Computed values

AlAuB4 in P6/mmm by WC -> near-Fermi-level density of states (DOS, window half-width ≈ 0.2 eV) 0.137 states/eV per atom
Al2Zr2TeSe in P4mm, +2% equibiaxial strain in (110), other strain components zero by PBEsol -> near-Fermi-level density of states (DOS, window half-width ≈ 0.2 eV) 0.724 states/eV per atom, E_strain 9.407 meV/atom, half-trace of the in-plane stress tensor (compression negative) 3.284 GPa
Sc2AuTl in P4/mmm by HISS+SOC -> near-Fermi-level density of states (DOS, window half-width ≈ 0.2 eV) 0.411 states/eV per atom, mean Fermi velocity ⟨v_F⟩ 5.558 10⁵ m/s
PdZnO2 in R-3m by HSE06 -> near-Fermi-level density of states (DOS, window half-width ≈ 0.2 eV) 0.416 states/eV per atom, mean Fermi velocity ⟨v_F⟩ 6.215 10⁵ m/s
PdAuAgSn2 in P3m1 by optB88-vdW -> near-Fermi-level density of states (DOS, window half-width ≈ 0.2 eV) 0.348 states/eV per atom
YCuO3 in Pm-3m by LDA -> near-Fermi-level density of states (DOS, window half-width ≈ 0.2 eV) 0.196 states/eV per atom
FePt4Co4 in I4/mmm by PBEsol -> near-Fermi-level density of states (DOS, window half-width ≈ 0.2 eV) 1.018 states/eV per atom, spin polarization near E_F -53.97 %, largest local spin magnetic moment μ_spin 2.833 Bohr magnetons
Ni5AuIn2 in I4/mmm, in the unit cell of CoNi5In2 by PBEsol -> near-Fermi-level density of states (DOS, window half-width ≈ 0.2 eV) 0.908 states/eV per atom, spin polarization near E_F -15.83 %, polycrystalline shear modulus in the Voigt-Reuss-Hill approximation 82.14 GPa, isotropic Young's modulus in the Voigt–Reuss–Hill (VRH) scheme 221.3 GPa, C11 410.2 GPa, C12 131.8 GPa
TaCo3 in I4/mmm, in the unit cell of TaIr3 by AM05 -> near-Fermi-level density of states (DOS, window half-width ≈ 0.2 eV) 1.283 states/eV per atom, spin polarization near E_F -71.36 %, largest local spin magnetic moment μ_spin 1.223 Bohr magnetons
LuAg2 in P6/mmm by WC -> near-Fermi-level density of states (DOS, window half-width ≈ 0.2 eV) 0.626 states/eV per atom, mean Fermi velocity ⟨v_F⟩ 5.789 10⁵ m/s
FePd (iron palladium) in Pm-3m by PBEsol (remark: not the ground state) -> near-Fermi-level density of states (DOS, window half-width ≈ 0.2 eV) 1.473 states/eV per atom, mean Fermi velocity ⟨v_F⟩ 2.786 10⁵ m/s, spin polarization near E_F -83.10 %, C11 124.2 GPa, C12 211.5 GPa, C44 84.58 GPa
WRh3 in P6_3/mmc by r2SCAN+rVV10 -> near-Fermi-level density of states (DOS, window half-width ≈ 0.2 eV) 0.723 states/eV per atom
TaFeNi2 in Amm2 by PBEsol -> near-Fermi-level density of states (DOS, window half-width ≈ 0.2 eV) 0.715 states/eV per atom, spin polarization near E_F -51.90 %, largest local spin magnetic moment μ_spin 0.886 Bohr magnetons
Zr2Si (dizirconium silicide) in P4/nmm by r²SCAN -> near-Fermi-level density of states (DOS, window half-width ≈ 0.2 eV) 0.630 states/eV per atom, polycrystalline shear modulus in the Voigt-Reuss-Hill approximation 64.84 GPa, isotropic Young's modulus in the Voigt–Reuss–Hill (VRH) scheme 165.3 GPa, C11 167.4 GPa, C12 106.0 GPa, C13 70.86 GPa
HfFeH in Pmma by HISS -> near-Fermi-level density of states (DOS, window half-width ≈ 0.2 eV) 0.154 states/eV per atom, spin polarization near E_F 82.59 %, largest local spin magnetic moment μ_spin 1.695 Bohr magnetons
Si2CGe in Pmc2_1, -1.5% (100) biaxial strain by HSE06 -> near-Fermi-level density of states (DOS, window half-width ≈ 0.2 eV) 0.023 states/eV per atom
Sr2FeCrSe6 in Fm-3m, at 2 GPa by LAK -> near-Fermi-level density of states (DOS, window half-width ≈ 0.2 eV) 0.521 states/eV per atom, spin polarization near E_F 32.66 %, largest local spin magnetic moment μ_spin 3.391 Bohr magnetons
LuCoGa5 in P4/mmm, -0.8% axial strain in the [110] direction by r²SCAN -> near-Fermi-level density of states (DOS, window half-width ≈ 0.2 eV) 0.254 states/eV per atom, E_strain 0.470 meV/atom, axial stress under uniaxial loading (tensile positive) -1.127 GPa
TiW2Mn in P4/nmm, +1.2% biaxial strain in the (001) plane by LAK -> near-Fermi-level density of states (DOS, window half-width ≈ 0.2 eV) 0.515 states/eV per atom, E_strain 6.110 meV/atom, half-trace of the in-plane stress tensor (compression negative) 5.314 GPa
Mg3Y2Co2 in Cmmm by PBEsol -> near-Fermi-level density of states (DOS, window half-width ≈ 0.2 eV) 0.739 states/eV per atom
VNi5Cu2 in I4/mmm by WC -> near-Fermi-level density of states (DOS, window half-width ≈ 0.2 eV) 0.727 states/eV per atom
InPSTe2 in Imm2, pressurized to 2 GPa by PBEsol -> near-Fermi-level density of states (DOS, window half-width ≈ 0.2 eV) 0.427 states/eV per atom
Sc4AuAg2In in R-3m by r2SCAN+SOC -> near-Fermi-level density of states (DOS, window half-width ≈ 0.2 eV) 0.706 states/eV per atom
FeZn2Al6 in P-62m, -1% biaxial strain in the (0001) plane by rMS-RPBEl -> near-Fermi-level density of states (DOS, window half-width ≈ 0.2 eV) 0.398 states/eV per atom